Simulation summary

Task: estimate the hybrid DFT (HSE06) result for ordered Mg0.25Zn0.75O (P-4m2, No. 115).
Answer: volume 11.9 Å³ per atom

Q: What does r2SCAN+D3(BJ) give for AuCd2AlSe4 (I-42m, No. 121)?
A: The volume is 26.1 Å³ per atom.

Q: What does hybrid DFT (HSE06) give for BaSrPdAg (Amm2, No. 38) ((001) in-plane biaxial strain of +2%)?
A: The volume is 32.9 Å³ per atom.

Q: What does BEEF-vdW give for VPd3Au2 (Cmmm, No. 65) (remark: not the ground state)?
A: The volume is 16.4 Å³ per atom.

Task: estimate the hybrid DFT (HSE06) result for ScMn2Si2 (I4/mmm, No. 139) (remark: doubtful).
Answer: volume 16.7 Å³ per atom

Q: What does DFT (PBEsol) give for MgYScCo2 (I-4m2, No. 119)?
A: The volume is 17.9 Å³ per atom.

Task: estimate the r2SCAN+rVV10 result for ordered HfS1.5Te0.5 (P3m1, No. 156).
Answer: volume 24.3 Å³ per atom

Task: estimate the HSE12s+SOC result for Lu4NO3 (Pm-3m, No. 221).
Answer: volume 12.9 Å³ per atom

Task: estimate the PET-MAD-S 1.6 (machine-learned potential) result for MgGa2GeN4 (I-4, No. 82).
Answer: volume 11.5 Å³ per atom

Q: What does PET-MAD-S 1.6 (machine-learned potential) give for In5PAs2Sb2 (R3m, No. 160)?
A: The volume is 30.3 Å³ per atom.

Task: estimate the PET-OMAD-S+D3(BJ) (machine-learned potential) result for KLiZnTe2 (P3m1, No. 156).
Answer: volume 26.7 Å³ per atom

Task: estimate the rev-vdW-DF2 result for Rb3LiI8 (Cm).
Answer: volume 46.7 Å³ per atom